Calculated properties

formula  space group  system  theory  remark  specific surface energy [J/m²]
Sc₆Te₂Se  C2/m  (010) slab, 3.8 Å film  DFT-r2SCAN  -  1.2
WCr  P4/nmm  (001) surface, 18.0 Å film  MS-PBEl  doubtful: it includes the strain energy of another functional's geometry  4.1
KInSe  Cmcm  (110) slab, 11.8 Å film  DFT-HSE06  doubtful: it includes the strain energy of another functional's geometry  0.5
Zr₃Ti₂N₅  I4/mmm  (001) slab, 11.1 Å film  PET-OMat-S (machine-learned potential)  -  1.0
Ag₂TeS₂Se  Cmc2₁  (010) slab, 4.2 Å film  DFT-HSE06  -  0.1
Ti₂In₅  P4/mbm  (100) slab, 9.9 Å film  HSEsol  doubtful: it includes the strain energy of another functional's geometry  1.3
Pd₄Au₂Cu₅  C2/m  (001) slab, 11.6 Å film  r²SCAN+SOC  doubtful: it includes the strain energy of another functional's geometry  1.6
Hf₄AlP  I422  (100) slab, 6.5 Å film  DFT-HSE06  doubtful: it includes the strain energy of another functional's geometry  2.5